Relaxed structures from a DFT study of Zr(CH3NCH2) adsorbed on Al-terminated D023-ZrAl3(110)

They can include metastable forms and reference structures, such as a clean host or a free molecule. Learned potentials proposed many of the starting structures, and made any amorphous part.

A slab (Al66C2H5NZr19), relaxed in rev-vdW-DF2 with the first 48 atoms held:
93
Lattice="12.1265 0 0 -0.2084 12.1247 0 0 0 27.5" pbc="T T F"
Al 6.063 0 6
Al 0.993 1.01 6
Al 8.05 2.021 6
Al 2.979 3.031 6
Al 10.036 4.042 6
Al 4.966 5.052 6
Al -0.104 6.062 6
Al 6.952 7.073 6
Al 1.882 8.083 6
Al 8.938 9.094 6
Al 3.869 10.104 6
Al 10.925 11.114 6
Al 3.529 0.505 7.417
Zr 10.662 1.439 7.417
Zr 5.437 2.602 7.417
Al 0.444 3.537 7.417
Al 7.502 4.546 7.417
Zr 2.508 5.481 7.417
Zr 9.41 6.644 7.417
Al 4.416 7.579 7.417
Al 11.474 8.588 7.417
Zr 6.481 9.523 7.417
Zr 1.256 10.685 7.417
Al 8.389 11.62 7.417
Al 6.063 0 8.834
Al 0.993 1.01 8.834
Al 8.05 2.021 8.834
Al 2.979 3.031 8.834
Al 10.036 4.042 8.834
Al 4.966 5.052 8.834
Al -0.104 6.062 8.834
Al 6.952 7.073 8.834
Al 1.882 8.083 8.834
Al 8.938 9.094 8.834
Al 3.869 10.104 8.834
Al 10.925 11.114 8.834
Zr 3.451 0.581 10.25
Al 10.584 1.516 10.25
Al 5.515 2.525 10.25
Zr 0.522 3.46 10.25
Zr 7.423 4.623 10.25
Al 2.43 5.558 10.25
Al 9.488 6.567 10.25
Zr 4.495 7.502 10.25
Zr 11.396 8.665 10.25
Al 6.403 9.599 10.25
Al 1.334 10.608 10.25
Zr 8.467 11.543 10.25
Al 8.044 2.013 11.583
Al 10.033 4.038 11.593
Al -0.1 6.062 11.59
Al 1.881 8.089 11.582
Al 3.871 10.084 11.639
Al 5.874 12.119 11.612
Al 0.99 1.011 11.685
Al 2.979 3.045 11.69
Al 4.992 5.058 11.735
Al 6.94 7.059 11.724
Al 8.957 9.102 11.722
Al 10.917 11.095 11.721
Al 3.503 0.503 13.005
Zr 2.513 5.501 13.048
Zr 6.487 9.528 13.035
Zr 10.679 1.439 13.058
Zr 5.426 2.561 13.134
Zr 9.424 6.627 13.055
Zr 1.268 10.676 13.084
Al 0.541 3.456 13.364
Al 7.439 4.603 13.43
Al 4.465 7.568 13.384
Al 11.422 8.633 13.4
Al 8.462 11.554 13.378
Al 8.097 2.029 14.227
Al 10.058 4.039 14.248
Al -0.092 6.051 14.245
Al 1.886 8.071 14.232
Al 5.92 12.082 14.31
Al 3.87 10.164 14.36
Al 6.941 7.075 14.539
Al 8.954 9.097 14.536
Al 10.896 11.067 14.541
Al 3.043 3.214 14.645
Al 4.984 5.136 14.554
Al 0.898 0.946 14.654
Zr 3.652 0.747 15.644
N 1.62 1.178 16.446
C 2.296 2.461 16.583
H 1.61 3.329 16.568
H 0.468 11.7 17.429
H 2.886 2.534 17.526
C 1.043 0.588 17.655
H 0.199 1.195 18.027
H 1.792 0.517 18.466

A slab (Al66C2H5NZr19), relaxed in rev-vdW-DF2 with the first 48 atoms held:
93
Lattice="12.1265 0 0 -0.2084 12.1247 0 0 0 27.5" pbc="T T F"
Al 6.063 0 6
Al 0.993 1.01 6
Al 8.05 2.021 6
Al 2.979 3.031 6
Al 10.036 4.042 6
Al 4.966 5.052 6
Al -0.104 6.062 6
Al 6.952 7.073 6
Al 1.882 8.083 6
Al 8.938 9.094 6
Al 3.869 10.104 6
Al 10.925 11.114 6
Al 3.529 0.505 7.417
Zr 10.662 1.439 7.417
Zr 5.437 2.602 7.417
Al 0.444 3.537 7.417
Al 7.502 4.546 7.417
Zr 2.508 5.481 7.417
Zr 9.41 6.644 7.417
Al 4.416 7.579 7.417
Al 11.474 8.588 7.417
Zr 6.481 9.523 7.417
Zr 1.256 10.685 7.417
Al 8.389 11.62 7.417
Al 6.063 0 8.834
Al 0.993 1.01 8.834
Al 8.05 2.021 8.834
Al 2.979 3.031 8.834
Al 10.036 4.042 8.834
Al 4.966 5.052 8.834
Al -0.104 6.062 8.834
Al 6.952 7.073 8.834
Al 1.882 8.083 8.834
Al 8.938 9.094 8.834
Al 3.869 10.104 8.834
Al 10.925 11.114 8.834
Zr 3.451 0.581 10.25
Al 10.584 1.516 10.25
Al 5.515 2.525 10.25
Zr 0.522 3.46 10.25
Zr 7.423 4.623 10.25
Al 2.43 5.558 10.25
Al 9.488 6.567 10.25
Zr 4.495 7.502 10.25
Zr 11.396 8.665 10.25
Al 6.403 9.599 10.25
Al 1.334 10.608 10.25
Zr 8.467 11.543 10.25
Al 6.07 0.004 11.578
Al 8.054 2.013 11.649
Al 10.049 4.038 11.618
Al 12.016 6.057 11.584
Al 1.88 8.078 11.59
Al 3.87 10.099 11.587
Al 1.009 1.024 11.723
Al 2.975 3.017 11.717
Al 4.965 5.062 11.694
Al 6.951 7.075 11.717
Al 8.956 9.102 11.717
Al 10.91 11.101 11.725
Zr 10.66 1.443 13.044
Al 7.485 4.575 13.04
Zr 1.269 10.671 13.049
Zr 5.459 2.615 13.085
Zr 2.527 5.473 13.075
Zr 9.425 6.627 13.078
Zr 6.482 9.524 13.051
Al 3.472 0.566 13.415
Al 0.489 3.481 13.398
Al 4.512 7.493 13.43
Al 11.409 8.653 13.433
Al 8.428 11.598 13.398
Al -0.075 6.066 14.23
Al 1.895 8.082 14.242
Al 3.869 10.097 14.237
Al 5.847 12.111 14.225
Al 10.028 4.043 14.297
Al 8.043 2.043 14.379
Al 1 1.016 14.528
Al 2.937 3.007 14.524
Al 8.937 9.146 14.541
Al 10.906 11.113 14.537
Al 6.991 7.103 14.605
Al 4.901 5.037 14.73
Zr 7.41 4.572 15.812
C 5.234 4.831 16.886
H 4.57 3.965 17.08
H 4.688 5.771 17.113
N 6.495 4.752 17.586
C 6.493 4.981 19.012
H 6.066 5.972 19.255
H 7.519 4.937 19.402
H 5.888 4.219 19.538

A slab (Al66C2H5NZr19), relaxed in rev-vdW-DF2 with the first 48 atoms held:
93
Lattice="12.1265 0 0 -0.2084 12.1247 0 0 0 27.5" pbc="T T F"
Al 6.063 0 6
Al 0.993 1.01 6
Al 8.05 2.021 6
Al 2.979 3.031 6
Al 10.036 4.042 6
Al 4.966 5.052 6
Al -0.104 6.062 6
Al 6.952 7.073 6
Al 1.882 8.083 6
Al 8.938 9.094 6
Al 3.869 10.104 6
Al 10.925 11.114 6
Al 3.529 0.505 7.417
Zr 10.662 1.439 7.417
Zr 5.437 2.602 7.417
Al 0.444 3.537 7.417
Al 7.502 4.546 7.417
Zr 2.508 5.481 7.417
Zr 9.41 6.644 7.417
Al 4.416 7.579 7.417
Al 11.474 8.588 7.417
Zr 6.481 9.523 7.417
Zr 1.256 10.685 7.417
Al 8.389 11.62 7.417
Al 6.063 0 8.834
Al 0.993 1.01 8.834
Al 8.05 2.021 8.834
Al 2.979 3.031 8.834
Al 10.036 4.042 8.834
Al 4.966 5.052 8.834
Al -0.104 6.062 8.834
Al 6.952 7.073 8.834
Al 1.882 8.083 8.834
Al 8.938 9.094 8.834
Al 3.869 10.104 8.834
Al 10.925 11.114 8.834
Zr 3.451 0.581 10.25
Al 10.584 1.516 10.25
Al 5.515 2.525 10.25
Zr 0.522 3.46 10.25
Zr 7.423 4.623 10.25
Al 2.43 5.558 10.25
Al 9.488 6.567 10.25
Zr 4.495 7.502 10.25
Zr 11.396 8.665 10.25
Al 6.403 9.599 10.25
Al 1.334 10.608 10.25
Zr 8.467 11.543 10.25
Al 6.09 0.001 11.614
Al 8.045 2.038 11.581
Al 10.042 4.045 11.586
Al -0.102 6.059 11.589
Al 1.873 8.084 11.592
Al 3.869 10.075 11.607
Al 0.994 1.02 11.712
Al 2.971 3.022 11.711
Al 4.98 5.049 11.723
Al 6.939 7.057 11.716
Al 8.955 9.108 11.718
Al 10.927 11.097 11.725
Al 3.589 0.458 13
Zr 10.65 1.445 13.038
Zr 6.475 9.524 13.01
Zr 5.427 2.586 13.111
Zr 2.505 5.462 13.056
Zr 9.421 6.634 13.058
Zr 1.284 10.704 13.131
Al 0.486 3.482 13.344
Al 7.419 4.618 13.433
Al 4.467 7.522 13.371
Al 11.409 8.665 13.439
Al 8.443 11.556 13.377
Al 8.059 2.036 14.219
Al 10.024 4.037 14.241
Al -0.105 6.056 14.247
Al 1.864 8.051 14.237
Al 3.869 10.015 14.369
Al 5.952 12.114 14.403
Al 6.932 7.087 14.536
Al 8.922 9.108 14.537
Al 0.897 1.056 14.633
Al 2.95 2.997 14.636
Al 4.946 5.101 14.56
Al 10.87 11.135 14.561
Zr 3.469 0.35 15.641
N 5.32 11.895 16.245
H 5.185 9.742 16.392
C 4.561 10.656 16.384
H 6.645 1.267 17.217
H 3.95 10.636 17.323
C 6.234 0.268 17.429
H 6.856 11.718 17.705
H 5.561 0.346 18.303

A slab (Al66C2H5NZr19), relaxed in rev-vdW-DF2 with the first 48 atoms held:
93
Lattice="12.1265 0 0 -0.2084 12.1247 0 0 0 27.5" pbc="T T F"
Al 6.063 0 6
Al 0.993 1.01 6
Al 8.05 2.021 6
Al 2.979 3.031 6
Al 10.036 4.042 6
Al 4.966 5.052 6
Al -0.104 6.062 6
Al 6.952 7.073 6
Al 1.882 8.083 6
Al 8.938 9.094 6
Al 3.869 10.104 6
Al 10.925 11.114 6
Al 3.529 0.505 7.417
Zr 10.662 1.439 7.417
Zr 5.437 2.602 7.417
Al 0.444 3.537 7.417
Al 7.502 4.546 7.417
Zr 2.508 5.481 7.417
Zr 9.41 6.644 7.417
Al 4.416 7.579 7.417
Al 11.474 8.588 7.417
Zr 6.481 9.523 7.417
Zr 1.256 10.685 7.417
Al 8.389 11.62 7.417
Al 6.063 0 8.834
Al 0.993 1.01 8.834
Al 8.05 2.021 8.834
Al 2.979 3.031 8.834
Al 10.036 4.042 8.834
Al 4.966 5.052 8.834
Al -0.104 6.062 8.834
Al 6.952 7.073 8.834
Al 1.882 8.083 8.834
Al 8.938 9.094 8.834
Al 3.869 10.104 8.834
Al 10.925 11.114 8.834
Zr 3.451 0.581 10.25
Al 10.584 1.516 10.25
Al 5.515 2.525 10.25
Zr 0.522 3.46 10.25
Zr 7.423 4.623 10.25
Al 2.43 5.558 10.25
Al 9.488 6.567 10.25
Zr 4.495 7.502 10.25
Zr 11.396 8.665 10.25
Al 6.403 9.599 10.25
Al 1.334 10.608 10.25
Zr 8.467 11.543 10.25
Al 6.064 0.002 11.576
Al 8.044 2.022 11.588
Al 10.03 4.039 11.585
Al -0.099 6.058 11.565
Al 1.869 8.088 11.631
Al 3.873 10.13 11.627
Al 1.007 1.022 11.719
Al 2.97 3.03 11.717
Al 4.979 5.068 11.733
Al 6.946 7.065 11.718
Al 8.943 9.109 11.722
Al 10.912 11.097 11.724
Zr 9.408 6.639 13.05
Al 4.387 7.606 13.034
Zr 1.262 10.683 13.041
Zr 10.652 1.446 13.052
Zr 5.437 2.614 13.063
Zr 2.512 5.492 13.085
Zr 6.466 9.525 13.082
Al 3.484 0.548 13.382
Al 0.522 3.458 13.428
Al 7.424 4.623 13.399
Al 11.443 8.628 13.418
Al 8.458 11.549 13.433
Al 6.08 0.026 14.222
Al 8.05 2.033 14.24
Al 10.03 4.037 14.234
Al 12.005 6.029 14.192
Al 3.865 10.135 14.325
Al 1.857 8.082 14.45
Al 1.014 1.002 14.533
Al 2.993 2.988 14.548
Al 10.926 11.095 14.541
Al 6.958 7.072 14.606
Al 8.982 9.078 14.555
Al 4.945 5.076 14.681
Zr 4.313 7.679 15.794
C 1.993 7.837 16.621
H 1.328 6.959 16.742
H 1.417 8.767 16.816
N 3.178 7.742 17.441
C 3.007 7.76 18.875
H 2.376 6.915 19.208
H 2.518 8.694 19.208
H 3.984 7.679 19.373

A slab (Al66C2H5NZr19), relaxed in rev-vdW-DF2 with the first 48 atoms held:
93
Lattice="12.1265 0 0 -0.2084 12.1247 0 0 0 27.5" pbc="T T F"
Al 6.063 0 6
Al 0.993 1.01 6
Al 8.05 2.021 6
Al 2.979 3.031 6
Al 10.036 4.042 6
Al 4.966 5.052 6
Al -0.104 6.062 6
Al 6.952 7.073 6
Al 1.882 8.083 6
Al 8.938 9.094 6
Al 3.869 10.104 6
Al 10.925 11.114 6
Al 3.529 0.505 7.417
Zr 10.662 1.439 7.417
Zr 5.437 2.602 7.417
Al 0.444 3.537 7.417
Al 7.502 4.546 7.417
Zr 2.508 5.481 7.417
Zr 9.41 6.644 7.417
Al 4.416 7.579 7.417
Al 11.474 8.588 7.417
Zr 6.481 9.523 7.417
Zr 1.256 10.685 7.417
Al 8.389 11.62 7.417
Al 6.063 0 8.834
Al 0.993 1.01 8.834
Al 8.05 2.021 8.834
Al 2.979 3.031 8.834
Al 10.036 4.042 8.834
Al 4.966 5.052 8.834
Al -0.104 6.062 8.834
Al 6.952 7.073 8.834
Al 1.882 8.083 8.834
Al 8.938 9.094 8.834
Al 3.869 10.104 8.834
Al 10.925 11.114 8.834
Zr 3.451 0.581 10.25
Al 10.584 1.516 10.25
Al 5.515 2.525 10.25
Zr 0.522 3.46 10.25
Zr 7.423 4.623 10.25
Al 2.43 5.558 10.25
Al 9.488 6.567 10.25
Zr 4.495 7.502 10.25
Zr 11.396 8.665 10.25
Al 6.403 9.599 10.25
Al 1.334 10.608 10.25
Zr 8.467 11.543 10.25
Al 6.062 0 11.578
Al 10.048 4.037 11.61
Al 12.013 6.053 11.583
Al 1.877 8.076 11.591
Al 3.868 10.098 11.587
Al 1.009 1.021 11.721
Al 8.053 2.008 11.653
Al 2.972 3.016 11.718
Al 4.969 5.059 11.694
Al 6.951 7.08 11.718
Al 8.96 9.104 11.721
Al 10.911 11.101 11.722
Zr 10.664 1.441 13.044
Zr 6.482 9.533 13.046
Zr 1.268 10.67 13.047
Zr 5.449 2.605 13.07
Al 7.47 4.571 13.062
Zr 2.532 5.475 13.074
Zr 9.425 6.617 13.081
Al 3.477 0.555 13.397
Al 0.513 3.468 13.387
Al 4.519 7.495 13.433
Al 11.41 8.649 13.427
Al 8.435 11.596 13.399
Al 6.07 0.003 14.229
Al -0.063 6.068 14.227
Al 1.904 8.085 14.242
Al 3.875 10.101 14.236
Al 10.06 4.02 14.279
Al 8.049 2.073 14.387
Al 1.011 1.013 14.527
Al 2.95 2.985 14.528
Al 8.938 9.144 14.539
Al 10.909 11.108 14.534
Al 6.982 7.147 14.616
Al 4.911 5.024 14.722
Zr 7.565 4.637 15.8
N 5.452 4.814 16.556
H 5.447 2.664 16.699
C 5.971 3.568 17.032
H 4.967 6.809 17.058
C 5.134 5.839 17.553
H 6.182 3.565 18.115
H 4.224 5.555 18.111
H 5.95 5.967 18.291
